{"compound": "the reaction CH3N* → CH3* + N* on Rh(111)", "method": "harmonic transition-state theory on optB88-vdW//rev-vdW-DF2", "remark": "the same calculation in rev-vdW-DF2 missed its lab check on barriers", "200 °C forward rate constant, log10(k/s⁻¹)": -3.5, "300 °C forward rate constant, log10(k/s⁻¹)": -0.5, "400 °C forward rate constant, log10(k/s⁻¹)": 1.5, "log10 of the reverse reaction rate per site in s⁻¹ at unit coverages and 300 °C": 2.4}
{"compound": "*CH2CHNH → *CH2CHN + *H on the Al/Ni-terminated NiAl(110) facet", "method": "harmonic transition-state theory on optB88-vdW//rev-vdW-DF2", "remark": "the same calculation in rev-vdW-DF2 missed its lab check on barriers", "200 °C forward rate constant, log10(k/s⁻¹)": 5.1, "300 °C forward rate constant, log10(k/s⁻¹)": 6.8, "400 °C forward rate constant, log10(k/s⁻¹)": 8.0, "log10 of the reverse reaction rate per site in s⁻¹ at unit coverages and 300 °C": 4.1}